Calculated properties

Task: estimate the r2SCAN meta-GGA result for a He_i center in TaC [Fm-3m] (lowest-energy site, He coordinated by 4 C and 4 Ta).
Answer: shortest He-C distance 2.01 Å, shortest He-Ta distance 2.08 Å and distance of He from the nearest ideal Ta site 1.93 Å